DFT results

* P42/mmc PtS(112) on I4122 CdAs2(100): r²SCAN+rVV10 with HSE06 band edges hole barrier from PtS into CdAs2 -0.04 eV, electron barrier from CdAs2 into PtS 0.62 eV